First-principles data

| Crystal | Space group | Case | Method | Remark | ΔE relative to the R3̄ ordered structure (25% unlike pairs) [meV per atom] |
|---|---|---|---|---|---|
| SnMgO₃ | #148 | R3̄ atomic arrangement with 38% mixed pairs | r2SCAN | doubtful: it includes the strain energy of another functional's geometry | 63.21 |